DFT results

## LuAgSe2 (space group P212121), (001) surface, 6.7 Å film
PBEsol results
electron affinity (EA): 4.04 eV

## Rh<sub>2</sub>O<sub>3</sub> (0001) surface (space group R-3c, #167), 6.9 Å thick film
PBEsol results
electron affinity (EA): 4.61 eV

## PbCdSTe (11-20) surface (space group R3m, #160), 6.3 Å thick film
r2SCAN results
electron affinity (EA): 3.06 eV

## corundum-type In<sub>2</sub>O<sub>3</sub> (0001) surface, 14.6 Å thick film
HSE06@PBE results
electron affinity (EA): 4.95 eV
experiment: In2O3 (Ia-3): electron affinity 4.5 eV